Calculated properties

Compound  Symmetry  System  Method  Remark  Result
monoclinic CoAu3Cu intermetallic  C2/c, monoclinic  -  PBEsol  not the ground state  net magnetization 0.33 μB/atom
rhombohedral ordered AlAs0.375Sb0.625  R3m, rhombohedral  R3m ordered phase, 25% dissimilar pairs  HSE06  -  cell volume per atom 26.8 Å3/atom
monoclinic Na2AlVO4 (sodium aluminum vanadium oxide)  P2/m, monoclinic  -  PBEsol  not the ground state  net magnetization 0.00 μB/atom
tetragonal Tl2ZnSnSe4 (thallium zinc tin selenide)  I-42m, tetragonal  -  HSE12  -  cell volume per atom 27.9 Å3/atom
rhombohedral Hf3Si3N8  R3, rhombohedral  under biaxial strain of +4.5% in the (0001) plane, other dimensions fixed  PBEsol  -  average nearest-neighbor distance ⟨dNN⟩ 1.828 Å; shortest N–neighbor distance in the first coordination shell 1.729 Å; longest center-to-vertex distance in the N coordination polyhedron 1.986 Å
monoclinic La2Co2PbGe3Si2  C2, monoclinic  -  MACE-MPA-0 (machine-learned potential)  -  cell volume per atom 19.5 Å3/atom
Ti3W2Rh  P4/mmm  -  r2SCAN  -  cell volume per atom 15.5 Å3/atom
trigonal Pb5ZnS3Te3  P3m1, trigonal  in the Pb5CdS3Te3 lattice  HSE06  -  theoretical direct gap Eg,dir 1.307 eV; median ħω of optical transitions 3.067 eV
tetragonal uranium diantimonide  P4/nmm, tetragonal  -  LDA  -  net magnetization 0.00 μB/atom
monoclinic Sr2HfIrO6 (strontium hafnium iridium oxide)  C2/m, monoclinic  -  PBEsol  -  cell volume per atom 12.8 Å3/atom
monoclinic ordered Hf0.5Zr0.5O2  Pc, monoclinic  -  HSE06@PBE  -  theoretical direct gap Eg,dir 6.221 eV
rhombohedral Li4Zn3 intermetallic  R-3m, rhombohedral  initially C2/m  WC  -  cell volume per atom 13.8 Å3/atom
triclinic Cu2CdPbSeS3  P1, triclinic  -  SevenNet-l3i5 (machine-learned potential)  -  bulk elastic modulus 55 GPa
CuZr  Pm-3m  +1.5% uniaxial strain along [111]  MEAM (force field)  without LO-TO splitting  highest Γ-point phonon frequency 186 cm-1
B2 RuAl  Pm-3m  +4.5% shear strain between [001] and [110]  r2SCAN  -  average nearest-neighbor distance ⟨dNN⟩ 2.528 Å; shortest Ru–neighbor distance in the first coordination shell 2.528 Å; longest center-to-vertex distance in the Ru coordination polyhedron 2.638 Å
tetragonal In2Rh intermetallic  I4/mcm, tetragonal  -  PBEsol+DMFT  -  largest screened d-shell local moment in the paramagnetic phase 0.053 μ_B; maximum instantaneous local moment of a d shell 1.144 μ_B; m*/m_band 1.057